DFT results

At the harmonic transition-state theory on rev-vdW-DF2 level, the elementary step CH3OH* ⟶ CH2OH* + H* on an Ir(211) surface precovered with hexafluoroacetylacetonate at 1.6 nm⁻² (1.82 nm² cell, hfac: hexafluoroacetylacetonate) (remark: this method missed its lab check on clean surfaces' barriers; any barrier to entering the layer is left out) shows a log10 of the reaction probability per collision from the gas (300 °C, if the layer doesn't block it) of 0.0.

According to harmonic transition-state theory on RPBE//rev-vdW-DF2, the reaction Rh(MeCp)(chd)* → Rh(MeCp)* + chd* on Rh(211) precovered with 1.7 (MeCp) per nm² (1.78 nm² cell, chd: 1,3-cyclohexadiene) (remark: the layer has a lower arrangement that the search missed; DFT didn't follow the whole path; may be too fast, as any rise to the separated fragments isn't counted) has a log10 of the reaction probability per collision from the gas (300 °C, if the layer doesn't block it) of -29.4.

According to harmonic transition-state theory on optB88-vdW//rev-vdW-DF2, the reaction Zn(C2H5)2* → Zn(C2H5)* + C2H5* on Mo(110) precovered with 3.6 C2H5 per nm² (1.12 nm² cell) (remark: the same calculation in rev-vdW-DF2 missed its lab check on clean surfaces' barriers; the layer rearranges into a higher form than its reference, and a lower one may exist; may be too fast, as any rise to the separated fragments isn't counted) has a log10 of the reaction probability per collision from the gas (300 °C, if the layer doesn't block it) of 0.0.

According to harmonic transition-state theory on RPBE//rev-vdW-DF2, the reaction chd* → cyclo[CH2CHCHCHCHCH]* + H* on Ru(0001) precovered with 2.9 tmm per nm² (1.02 nm² cell, chd: 1,3-cyclohexadiene, tmm: trimethylenemethane) (remark: may be too fast, as any rise to the separated fragments isn't counted) has a log10 of the reaction probability per collision from the gas (300 °C, if the layer doesn't block it) of -37.1.